At the DFT (PBE) level, beta-silicon nitride (ε_[112̄0] = +3%, uniaxial) (remark: doubtful) shows an E_strain of 9.291 meV per atom.
At the GFN1-xTB (tight binding) level, cooperite (platinum monosulfide) (+1.8% [110]/[001] shear strain) (remark: doubtful: it relaxed to a cell whose proportions differ from the given one's by over 8%) shows an E_strain of 0.321 meV per atom and a τ of 0.312 GPa.
According to rigid-ion Morse (force field), MgZnO2 (P3m1) (-1.5% biaxial strain in the (0001) plane) has an E_strain of 2.750 meV per atom and a mean in-plane stress (negative in compression) of -2.575 GPa.
At the GFN1-xTB (tight binding) level, wurtzite aluminum arsenide (P6₃mc, hexagonal) (+1.5% biaxial strain parallel to (0001)) shows an E_strain of 4.095 meV per atom and a mean in-plane stress (negative in compression) of 1.971 GPa.
At the SevenNet-0 (machine-learned potential) level, Mo6Al7 (R-3m) (+1.6% uniaxial strain along [11-20]) shows an E_strain of -0.448 meV per atom and a stress along the uniaxial loading direction (positive for tension) of 1.338 GPa.
At the PET-OMAD-S (machine-learned potential) level, Mg3CdO4 (Pm-3m) (-2% biaxial strain in the (001) plane) shows an E_strain of 7.970 meV per atom and a mean in-plane stress (negative in compression) of -6.316 GPa.
According to DFT (r2SCAN), CdHgSeTe (Pmm2, orthorhombic) (-4.5% biaxial strain parallel to (010)) has an E_strain of 28.13 meV per atom and a mean in-plane stress (negative in compression) of -3.001 GPa.
According to DFT (PBEsol), rhombohedral BaTiO3 (R3m) (+1.5% biaxial strain in the (0001) plane) has an E_strain of 5.203 meV per atom and a mean in-plane stress (negative in compression) of 4.508 GPa.
At the EAM (force field) level, Ni₃Pt₃Fe₂ (Pmm2, orthorhombic) (+0.8% biaxial strain parallel to (001)) shows an E_strain of 1.214 meV per atom and a mean in-plane stress (negative in compression) of 1.971 GPa.
According to MACE-MPA-0 (machine-learned potential), TlCuBa₂O₅ (Tl-1201) (+3% equibiaxial strain in (001), other strain components zero) has an E_strain of 16.26 meV per atom and a mean in-plane stress (negative in compression) of 4.970 GPa.
According to GFN1-xTB (tight binding), 14H-SiC (P3m1) (+1.6% biaxial strain in the (0001) plane, other dimensions held) has an E_strain of 9.119 meV per atom and a mean in-plane stress (negative in compression) of 7.818 GPa.
At the MACE-MPA-0 (machine-learned potential) level, ordered NbAs₀.₅P₀.₅ (Cc, monoclinic) (+1.6% biaxial strain parallel to (001)) shows an E_strain of 9.141 meV per atom and a mean in-plane stress (negative in compression) of 5.364 GPa.
At the GFN1-xTB (tight binding) level, Ge9Si7 (Pm) (-2.4% biaxial strain in the (100) plane) shows an E_strain of 12.36 meV per atom and a mean in-plane stress (negative in compression) of -3.681 GPa.
At the PET-OMat-S (machine-learned potential) level, hcp yttrium (ε_[112̄0] = -0.75%, uniaxial) shows an E_strain of 0.225 meV per atom and a stress along the uniaxial loading direction (positive for tension) of -0.316 GPa.
At the DFT (LDA) level, laurionite (HPbOCl) (+2.25% [001]/[010] shear strain) shows an E_strain of 0.188 meV per atom and a τ of 0.177 GPa.
At the PET-MAD-S 1.6 (machine-learned potential) level, ordered In₀.₅Al₀.₅Bi (P4̄m2, tetragonal) (+0.8% biaxial strain parallel to (001)) shows an E_strain of 0.804 meV per atom and a mean in-plane stress (negative in compression) of 0.457 GPa.
At the PET-OMat-S+D3(BJ) (machine-learned potential) level, 1T-tin(IV) selenide (ε = +2.25% along [112̄0], all other strain components zero) shows an E_strain of 3.902 meV per atom and a stress along the uniaxial loading direction (positive for tension) of 2.067 GPa.
At the MACE-MPA-0 (machine-learned potential) level, Ni₂TiBaSb₂ (R3m, rhombohedral) (ε_[0001] = -1%, uniaxial) shows an E_strain of 0.619 meV per atom and a stress along the uniaxial loading direction (positive for tension) of -0.853 GPa.
At the PET-OMat-S (machine-learned potential) level, Ni5Te8 (P-3m1) (+1.6% biaxial strain in the (11-20) plane, other dimensions held) shows an E_strain of 4.322 meV per atom and a mean in-plane stress (negative in compression) of 1.901 GPa.
According to DFT (PBE), ordered ZnSe₀.₂₅Te₀.₇₅ (R3m, rhombohedral) (ε_[0001] = -0.75%, uniaxial) has an E_strain of 0.419 meV per atom and a stress along the uniaxial loading direction (positive for tension) of -0.577 GPa.
At the DFT (PBE) level, Ta5NbN6 (Cm) (-3% uniaxial strain along [010], other dimensions held) shows an E_strain of 22.57 meV per atom and a stress along the uniaxial loading direction (positive for tension) of -21.22 GPa.
According to PET-OMat-S (machine-learned potential), strontium stannate (Imma, orthorhombic) (-4.5% biaxial strain parallel to (001)) has an E_strain of 49.49 meV per atom and a mean in-plane stress (negative in compression) of -13.79 GPa.
At the DFT (PBEsol) level, In₄TeSeS₂ (Pm, monoclinic) (-2.25% biaxial strain parallel to (001)) shows an E_strain of 4.856 meV per atom and a mean in-plane stress (negative in compression) of -1.369 GPa.
At the DFT (PBEsol) level, rock-salt tin monoselenide (Fm3̄m, cubic) (+1% biaxial strain parallel to (001)) shows an E_strain of 2.080 meV per atom and a mean in-plane stress (negative in compression) of 1.468 GPa.
According to PBE+D3(BJ), AlGaO₃ (R3̄, rhombohedral) (+1.5% biaxial strain parallel to (0001)) has an E_strain of 6.430 meV per atom and a mean in-plane stress (negative in compression) of 7.188 GPa.
At the DFT (PBEsol) level, ordered Zr₀.₇₅Ti₀.₂₅O₂ (I4̄2m, tetragonal) (-2% biaxial strain parallel to (110)) shows an E_strain of 4.206 meV per atom and a mean in-plane stress (negative in compression) of -3.387 GPa.
According to DFT (PBEsol), AlN (Fm-3m) (-1% biaxial strain in the (111) plane) has an E_strain of 3.947 meV per atom and a mean in-plane stress (negative in compression) of -7.574 GPa.
According to rigid-ion Morse (force field), SnGeSi₂O₈ (P1, triclinic) (+1% equibiaxial strain in (001), other strain components zero) has an E_strain of 0.219 meV per atom and a mean in-plane stress (negative in compression) of 0.225 GPa.
According to MACE-MPA-0+D3(BJ) (machine-learned potential), alpha-LiGaO2 (R-3m) (+2.4% uniaxial strain along [11-20]) has an E_strain of 4.194 meV per atom and a stress along the uniaxial loading direction (positive for tension) of 6.235 GPa.
At the MACE-MPA-0 (machine-learned potential) level, Ni₃RuSi₈ (Cmmm, orthorhombic) (+1% equibiaxial strain in (001), other strain components zero) shows an E_strain of 2.868 meV per atom and a mean in-plane stress (negative in compression) of 3.222 GPa.
According to AM05, ordered Ga₀.₂Al₀.₈P (I4̄m2, tetragonal) (+1% biaxial strain parallel to (001)) has an E_strain of 1.634 meV per atom and a mean in-plane stress (negative in compression) of 1.252 GPa.
According to PET-OMat-S (machine-learned potential), orthorhombic barium plumbate (+2.4% biaxial strain parallel to (001)) has an E_strain of 9.537 meV per atom and a mean in-plane stress (negative in compression) of 3.711 GPa.